Simulation summary

crystal; system; theory; remark; solution energy (taking up bixbyite In2O3 and giving off monoclinic HfO2) [eV per In]
polar o-phase (Pca21) HfO₂ (001) film with 6 layers of metal ions and vacuum on both sides; P along [001], 1×2 supercell, 2 each of OH⁻ on the (+) polar surface and H⁺ on the (−) polar surface, Hf-site doping with 2 In plus 1 O vacancy per 52 Å² supercell, In in cation layer 1 counted from the (−) surface; r²SCAN on r²SCAN+rVV10 geometries; not checked against measurements; -0.226